HSE06 hybrid DFT gives high-temperature germanium diselenide a theoretical minimum vertical gap between the valence and conduction bands of 2.44 eV. In experiments on it, the band gap is 2.5 eV (crystalline). HSE06 hybrid DFT predicts that orthorhombic MgSiSr (space group Pnma, No. 62) has a theoretical minimum vertical gap between the valence and conduction bands of 0.40 eV. PBE0 gives CaHfBr6 (space group R-3) a theoretical minimum vertical gap between the valence and conduction bands of 5.10 eV, a theoretical SOC-corrected band gap of 4.81 eV, a D_calc of 4.41 g/cm³ and an energy relative to the most stable decomposition products of 43 meV per atom. HSEsol predicts that tetragonal Cd2GeP4Sn (space group I-4, No. 82) has a theoretical minimum vertical gap between the valence and conduction bands of 1.48 eV, a theoretical SOC-corrected band gap of 1.47 eV, a D_calc of 4.81 g/cm³ and an energy relative to the most stable decomposition products of 4 meV per atom. HSE06 hybrid DFT gives chalcopyrite AgInSe2 (space group I-42d) a theoretical minimum vertical gap between the valence and conduction bands of 0.96 eV, a D_calc of 5.59 g/cm³ and an energy relative to the most stable decomposition products of -52 meV per atom. Measurements on AgInSe2 (I-42d) find a band gap of 1.2 eV (chalcopyrite, 298 K) and a density of 5.81 g/cm³ (chalcopyrite, X-ray). HSE06 hybrid DFT gives scheelite-type silver pertechnetate a theoretical minimum vertical gap between the valence and conduction bands of 2.93 eV. B3LYP gives monoclinic Ag2CdS3SiTe (space group Cm, No. 8) a theoretical minimum vertical gap between the valence and conduction bands of 1.90 eV, a theoretical SOC-corrected band gap of 1.70 eV, a D_calc of 4.64 g/cm³ and an energy relative to the most stable decomposition products of 85 meV per atom. HSE06 hybrid DFT predicts that tetragonal ordered Cd0.75Zn0.25Se (space group I-42m, No. 121) has a theoretical minimum vertical gap between the valence and conduction bands of 1.65 eV and a theoretical SOC-corrected band gap of 1.52 eV. r²SCAN0 predicts that pyrochlore scandium pyrogermanate has a theoretical minimum vertical gap between the valence and conduction bands of 6.90 eV, a theoretical SOC-corrected band gap of 6.78 eV, a D_calc of 5.31 g/cm³ and an energy relative to the most stable decomposition products of -5 meV per atom. HSE06 hybrid DFT predicts that monoclinic O7SeWZn2 (space group P21, No. 4) has a theoretical minimum vertical gap between the valence and conduction bands of 5.84 eV, a D_calc of 5.24 g/cm³ and an energy relative to the most stable decomposition products of 11 meV per atom. HSE06 hybrid DFT predicts that stannite-type Cu2SiTe4Zn has a theoretical minimum vertical gap between the valence and conduction bands of 1.11 eV and a theoretical SOC-corrected band gap of 0.80 eV. Experimentally, it has a band gap of 1.47 eV (tetragonal) and a band gap of 1.47 eV (stannite, 300 K, direct). r²SCAN0 predicts that cubic double perovskite strontium aluminum tantalate has a theoretical minimum vertical gap between the valence and conduction bands of 6.42 eV, a theoretical SOC-corrected band gap of 6.32 eV, a D_calc of 6.85 g/cm³ and an energy relative to the most stable decomposition products of -59 meV per atom. HSE06 hybrid DFT predicts that high-temperature clinoenstatite (MgSiO3) (space group C2/c) has a theoretical minimum vertical gap between the valence and conduction bands of 6.73 eV. Measurements on MgSiO3 (enstatite, Pbca) find a band gap of 8.8 eV (300 K, normal-incidence specular reflectance). HSE06 hybrid DFT gives tetragonal CuGa3P2Se2 (space group P-4m2, No. 115) a theoretical minimum vertical gap between the valence and conduction bands of 1.63 eV. HSE06 hybrid DFT predicts that rhombohedral In2O5Zn2 (space group R3m, No. 160) has a theoretical minimum vertical gap between the valence and conduction bands of 2.47 eV, a theoretical SOC-corrected band gap of 2.46 eV, a D_calc of 6.29 g/cm³ and an energy relative to the most stable decomposition products of 86 meV per atom. Experimentally, In2O5Zn2 (phase not stated) has a band gap of 2.9 eV (3.6e+20 carriers per cm³). HSE06 hybrid DFT predicts that monoclinic Ag2S3Si (space group P21/c, No. 14) has a theoretical minimum vertical gap between the valence and conduction bands of 2.69 eV, a D_calc of 4.25 g/cm³ and an energy relative to the most stable decomposition products of -1 meV per atom. As measured, Ag2S3Si (P21/c) has a density of 4.3988 g/cm³ (monoclinic, calculated from X-ray cell). HSE06 hybrid DFT gives monoclinic Cr3Mn2O12 (space group P21/c, No. 14) a theoretical minimum vertical gap between the valence and conduction bands of 2.35 eV. HSE06 hybrid DFT predicts that Y2HfO5 (space group Cmcm) has a theoretical minimum vertical gap between the valence and conduction bands of 5.95 eV. r2SCAN meta-GGA predicts that Li4BiInO6 (space group C2) has a theoretical minimum vertical gap between the valence and conduction bands of 2.59 eV. HSE06 hybrid DFT gives chalcopyrite BeP2Sn a theoretical minimum vertical gap between the valence and conduction bands of 1.74 eV. r2SCAN meta-GGA gives LiZnPO4 (space group Pna21) a theoretical minimum vertical gap between the valence and conduction bands of 4.94 eV. HSE06 hybrid DFT gives orthorhombic CdMg2Se2Te (space group Cmc21, No. 36) a theoretical minimum vertical gap between the valence and conduction bands of 2.82 eV. HSE06 hybrid DFT predicts that orthorhombic N2O (nitrous oxide) (space group Pnma, No. 62) has a theoretical minimum vertical gap between the valence and conduction bands of 7.63 eV. HSE06 hybrid DFT gives monoclinic Ge4O9Sn (space group C2, No. 5) a theoretical minimum vertical gap between the valence and conduction bands of 4.79 eV and a theoretical SOC-corrected band gap of 4.63 eV.